Computed values

Task: estimate the r²SCAN result for a C dangling bond (backed by three Si) with added OH near the interface of SiO2 on the polar faces of 4H-SiC (0.9 Å into the 4H-SiC from interface 2, the C face, (000-1), of 4H-SiC against SiO2) (remark: one site in one model; the site was built around H, so may be tight; a lower structure may be missing; not checked against measurements).
Answer: passivation reaction energy (negative if exothermic) exchanging atoms with O2 molecules and H2 molecules (Fermi level at mid-gap of 4H-SiC) -2.79 eV and passivation reaction energy (negative if exothermic) from H2O, releasing 1/2 H2 (Fermi level at mid-gap of 4H-SiC) -0.30 eV